Calculated properties

HSE predicts that tetragonal Mn2PtPdNi2 (space group P4/mmm) has a net magnetic moment μ of 1.81 Bohr magnetons per atom.

r²SCAN gives HfTi2Zn2Al2 (space group C2/m) (+1.5% biaxial strain in the (001) plane) an atomic volume of 16.6 Å^3/atom.

GFN1-xTB (tight binding) gives tetragonal Pt8Cu (space group I4/mmm) (remark: without LO-TO splitting) a top zone-centre optical mode of 141 cm^-1.

GGA-PBEsol predicts that rhombohedral Mg2GaBiO6 (space group R3) has an electron band mass of 0.33 m_0.